Simulation summary

## Pd3As (P1, No. 1), silicon on the arsenic site (Si_As), site fraction 1/8
MACE-MPA-0 (machine-learned potential) results
substitution energy: -1.03 eV

## CdZnSeTe (Pm), Bi substituting for Te (next to 1 Cd and 3 Zn), 1 in 8
r2SCAN+SOC results
remark: doubtful: it includes the strain energy of another functional's geometry
substitution energy: 2.15 eV

## W4VCN4 (P3m1, No. 156), phosphorus on the nitrogen site (P_N) (site 4 of 4), site fraction 1/16
PET-MAD-S 1.6 (machine-learned potential) results
substitution energy: 1.60 eV

## RhMoZrHf (P4mm, No. 99), palladium on the rhodium site (Pd_Rh), site fraction 1/8
HSE results
substitution energy: 0.33 eV